Q: What does rev-vdW-DF2 give for the dissociation of adsorbed HCOOH into adsorbed HCOO and H on N(CH3)2-precovered Mo(110) (2.7 N(CH3)2 per nm²) (lateral cell area: 1.12 nm²) (remark: this method missed its lab check on clean surfaces' barriers; any barrier to entering the layer is left out)?
A: The ETS − E(gas-phase reactant) is -1.21 eV.

Q: What does optB88-vdW//rev-vdW-DF2 give for the reaction Ru(Me-amd)2(CO)2* → Ru(Me-amd)(CO)2* + Me-amd* on Ru(10-15) precovered with 5.9 CO per nm² (1.69 nm² cell, Me-amd: N,N'-dimethylacetamidinate) (remark: the same calculation in rev-vdW-DF2 missed its lab check on clean surfaces' barriers; any barrier to entering the layer is left out)?
A: The ETS − E(gas-phase reactant) is -4.77 eV.

Task: estimate the r2SCAN+rVV10//rev-vdW-DF2 result for the reaction Ir(EtCp)(chd)* → Ir(cyclo[CH2CHCHCHCHCH])(EtCp)* + H* on Ir(111) precovered with 5.0 O per nm² (1.61 nm² cell, chd: 1,3-cyclohexadiene) (remark: the same calculation in rev-vdW-DF2 missed its lab check on clean surfaces' barriers; any barrier to entering the layer is left out).
Answer: ETS − E(gas-phase reactant) -1.18 eV